[DFT-PBEsol] Mn₂Fe₄Co (space group R3m), (112̄0) surface, 4.9 Å film (remark: doubtful): DOS within ~0.2 eV of E_F = 1.217 states/eV per atom, spin polarisation near the Fermi level = -19.46 %, highest spin magnetic moment among all atomic sites = 2.850 μ_B
[DFT-PBEsol] HfZrCN (space group P3m1), (11-20) surface, 4.8 Å film: DOS within ~0.2 eV of E_F = 0.577 states/eV per atom
[DFT-PBEsol] NiGe₄ (space group P4/nbm) (remark: doubtful): DOS within ~0.2 eV of E_F = 0.357 states/eV per atom
[DFT-PBEsol] CoCu₂Al, film with its surfaces parallel to the (112̄0) planes, about 8 Å thick, with In for the outermost Al: DOS within ~0.2 eV of E_F = 0.772 states/eV per atom, spin polarisation near the Fermi level = -40.48 %, highest spin magnetic moment among all atomic sites = 1.534 μ_B
[DFT (r2SCAN)] Pt4Cu5Ge (space group P-1): DOS within ~0.2 eV of E_F = 0.301 states/eV per atom
[DFT-PBEsol] CaMgYZn (space group P4mm), (110) surface, 7.6 Å film: DOS within ~0.2 eV of E_F = 1.007 states/eV per atom
[DFT-PBEsol] orthorhombic NiSi (space group Pnma), (001) surface, 11.0 Å film: DOS within ~0.2 eV of E_F = 0.371 states/eV per atom
[BLYP] CrIr₂ (space group P6̄2m), (101̄0) surface, 12.4 Å film: DOS within ~0.2 eV of E_F = 1.065 states/eV per atom, spin polarisation near the Fermi level = 8.51 %, highest spin magnetic moment among all atomic sites = 2.370 μ_B
[hybrid DFT (HSE06)] Ru₄NiSi₅ (space group C2/m), (100) surface, 17.6 Å film: DOS within ~0.2 eV of E_F = 0.317 states/eV per atom
[TM] VW₂ (space group I4/mmm), (001) surface, 4.6 Å film: DOS within ~0.2 eV of E_F = 1.245 states/eV per atom
[r2SCAN+D3(BJ)] MgAg₃Ga₃ (space group R3̄), (0001) surface, 10.4 Å film (remark: doubtful): DOS within ~0.2 eV of E_F = 0.311 states/eV per atom
[hybrid DFT (HSE06)] Mg2GaAl2 (space group P2/m), (001) surface, 6.9 Å film: DOS within ~0.2 eV of E_F = 0.239 states/eV per atom
[hybrid DFT (HSE06)] Pd₂Te, film with its surfaces parallel to the (001) planes, about 12 Å thick: DOS within ~0.2 eV of E_F = 0.455 states/eV per atom
[DFT (r2SCAN)] Ag₃Sn, film with its surfaces parallel to the (100) planes, about 9 Å thick ({11-20} on the underlying hexagonal axes), with Pd for the outermost Ag (remark: doubtful): DOS within ~0.2 eV of E_F = 0.361 states/eV per atom
[DFT-PBEsol] Mg₅Ag₄Zn (space group P4/mmm), (110) surface, 9.4 Å film: DOS within ~0.2 eV of E_F = 0.374 states/eV per atom
[HSEsol] ZrNiGe (space group P4/nmm): DOS within ~0.2 eV of E_F = 0.323 states/eV per atom
[hybrid DFT (HSE06)] Mg₂ScZn (space group P4mm), (110) surface, 17.8 Å film: DOS within ~0.2 eV of E_F = 0.436 states/eV per atom
[HSE12s] Ti₂NiAl₃ (space group P6₃/mmc), (101̄0) surface, 13.2 Å film: DOS within ~0.2 eV of E_F = 0.314 states/eV per atom, spin polarisation near the Fermi level = -12.70 %, highest spin magnetic moment among all atomic sites = 1.214 μ_B
[DFT-PBEsol] TiVRhGa (space group F4̄3m), (110) surface, 10.8 Å film: DOS within ~0.2 eV of E_F = 0.681 states/eV per atom, spin polarisation near the Fermi level = 19.88 %, highest spin magnetic moment among all atomic sites = 2.084 μ_B
[hybrid DFT (HSE06)] TaWN (space group P31m), (101̄0) surface, 13.5 Å film: DOS within ~0.2 eV of E_F = 0.399 states/eV per atom
[hybrid DFT (HSE06)] CoNbGe2 (space group P4/nmm), (101) surface, 13.5 Å film: DOS within ~0.2 eV of E_F = 0.373 states/eV per atom
[DFT-PBEsol] Hf3Si2 (space group P4/mbm), (101) surface, 4.8 Å film: DOS within ~0.2 eV of E_F = 0.968 states/eV per atom
[hybrid DFT (HSE06)] Sc₄AgCu₂Ga (space group R3̄m): DOS within ~0.2 eV of E_F = 0.550 states/eV per atom
[r2SCAN+rVV10] Cr₂CoB₂ (space group P4/mbm), (101) surface, 7.8 Å film: DOS within ~0.2 eV of E_F = 0.525 states/eV per atom, spin polarisation near the Fermi level = 47.65 %, highest spin magnetic moment among all atomic sites = 3.123 μ_B
[r2SCAN+D3(BJ)-ATM] YScGe₂ (space group Pmc2₁), (010) surface, 5.6 Å film: DOS within ~0.2 eV of E_F = 0.909 states/eV per atom
[DFT (LDA)] Ta₃Cr (space group P4/mmm), (110) surface, 6.7 Å film: DOS within ~0.2 eV of E_F = 1.333 states/eV per atom
[r2SCAN+D3(BJ)-ATM+SOC] TaPtCuZn (space group F4̄3m), (110) surface, 13.0 Å film: DOS within ~0.2 eV of E_F = 0.547 states/eV per atom
[HISS] ErV2Ga4 (space group I4/mmm): DOS within ~0.2 eV of E_F = 0.255 states/eV per atom, spin polarisation near the Fermi level = 2.95 %, highest spin magnetic moment among all atomic sites = 2.875 μ_B
[hybrid DFT (HSE06)] Au₆Cu₅In, film with its surfaces parallel to the (001) planes, about 13 Å thick ({110} on the underlying cubic axes), with Ag for the outermost Au: DOS within ~0.2 eV of E_F = 0.218 states/eV per atom
[DFT-PBEsol] Sc₂Sb, film with its surfaces parallel to the (101) planes, about 7 Å thick, with Cu for the outermost Sc: DOS within ~0.2 eV of E_F = 0.384 states/eV per atom
[r2SCAN+SOC] LaCuGa (space group P6̄2m), (101̄0) surface, 6.1 Å film: DOS within ~0.2 eV of E_F = 0.817 states/eV per atom
[MS-PBEl] Hf₂ZrTiN₂ (space group Amm2): DOS within ~0.2 eV of E_F = 0.432 states/eV per atom